Ba3Mo2O9 in R-3c / hybrid DFT (HSE06) / computed E_g (direct): 4.27 eV
alpha-cobalt(II) metavanadate in C2/m / r²SCAN+U / computed E_g (direct): 2.40 eV
barium iodate (Ba(IO₃)₂) in C2/c / hybrid DFT (HSE06) / computed E_g (direct): 5.12 eV
sapphire (aluminum(III) oxide) / r²SCANh / computed E_g (direct): 8.17 eV / theoretical density: 4.02 g/cm3 / energy relative to the most stable decomposition products: -336 meV atom⁻¹; vs experiment: band gap 8.8 eV (α, 300 K), density 3.97 g/cm³ (α (corundum), 298 K)